formula, case, theory, remark, result
a-Ga-Zn-O (cation ratio Ga:Zn = 1:1), "Ga atom (bonded to 4 O; 2.44 Å from the defect) at an O vacancy (charge +2; the missing O was bonded to 2 Ga and 1 Zn; nearest metals Ga at 2.0 Å, Ga at 2.4 Å, Zn at 2.7 Å, Ga at 3.5 Å and Ga at 3.7 Å)", r²SCAN, such values missed their lab check; a learned potential made the glass, quadrupole coupling C_Q of ⁷¹Ga -12.2 MHz; field-gradient asymmetry η 0.63
a-Ga-Zn-O (cation ratio Ga:Zn = 5:1), "O atom (bonded to 3 Ga; 2.67 Å from the defect) at interstitial H (charge -1; as H on metal; nearest metals Ga at 1.6 Å, Ga at 2.7 Å, Ga at 3.2 Å, Ga at 3.2 Å and Zn at 3.4 Å)", HSE06 on r2SCAN geometries, such values missed their lab check; a learned potential made the glass; usually not the lowest form at this charge; includes a lasting rearrangement of the glass, quadrupole coupling C_Q of ¹⁷O 5.29 MHz
gaseous MoCp(CO), name: carbonyl(cyclopentadienyl)molybdenum, ωB97M-V//ωB97X-D3(BJ), a ground state's spin is unsure, adiabatic electron affinity 0.77 eV
a-In-Ga-O (cation ratio In:Ga = 1:2), "O atom (bonded to 1 In and 2 Ga; 3.27 Å from the defect) at an O vacancy holding two H (charge 0; as two H on metals; the missing O was bonded to 3 Ga; nearest metals Ga at 1.9 Å, Ga at 2.3 Å, Ga at 2.4 Å, Ga at 2.9 Å and Ga at 3.0 Å)", r²SCAN, such values missed their lab check; a learned potential made the glass, quadrupole coupling C_Q of ¹⁷O -5.03 MHz; field-gradient asymmetry η 0.66